Calculated properties

crystal, system, functional, remark, result
the gas-phase dissociative electron attachment e⁻ + WO2S → WO2 + S⁻, -, B2GP-PLYP-D3(BJ)//ωB97X-D3(BJ), not checked against measurements, thermochemical onset at 0 K 2.65 eV
H_i point defect near the interface of a-HfO2 on a-Al2O3, "distance to interface 2 = 0.3 Å, in a-Al2O3, CN(O) = 1 at q = +1, CN(Hf) = 2 at q = -1", r²SCAN, one site in one model; shallow levels aren't counted; its depth differs with its charge, equilibrium charge state for EF = E_VBM of a-HfO2 1 e; equilibrium charge state at EF = EC in a-HfO2 -1 e
water attack on cluster-modeled B2O3 (B(OH)2-OB(OH)2) with B-O bond rupture in aqueous solution, "associative mechanism, in pure water, 3 extra water molecules treated explicitly", DLPNO-CCSD(T)/CBS//B3LYP-D4 plus ωB97M-V/SMD solvation, this method missed its lab check; the change with temperature is unreliable, "log10 k (Eyring, per bond, k in s⁻¹, 80 °C, pure water) 3.3; log10 k (Eyring, per bond, k in s⁻¹, 160 °C, pure water) 3.5"
gaseous WO2Cl2, name: dichlorodioxotungsten, ωB97X-D3(BJ), -, r(W-O) (center to ligand) 1.688 Å; r(W-Cl) (center to ligand) 2.253 Å; bond angle ∠(Cl–W–Cl) 113 degrees; chlorine–tungsten–oxygen angle 109 degrees; bond angle ∠(O–W–O) 107 degrees